First-principles data

Bi4Au3Nd3 in I-43d; r2SCAN+rVV10; average Bader volume of Nd 21.0 Å^3; average Bader volume of Au 25.9 Å^3; average Bader volume of Bi 31.4 Å^3
ZnFe2Ta in Fm-3m; r²SCAN; average Bader volume of Ta 15.0 Å^3; average Bader volume of Fe 13.1 Å^3; average Bader volume of Zn 12.5 Å^3
Y6GeTe5 in C2/m; r2SCAN+rVV10; average Bader volume of Y 17.1 Å^3; average Bader volume of Ge 35.9 Å^3; average Bader volume of Te 40.7 Å^3
Bi2Sc2Ba2S in I4/mmm; r2SCAN+rVV10; Ba-5d N(EF) per eV per Ba atom 1.30; Sc-3d N(EF) per eV per Sc atom 1.48; Bi-6s N(EF) per eV per Bi atom 0.011; Bi-6p N(EF) per eV per Bi atom 0.11; S-3p N(EF) per eV per S atom 0.058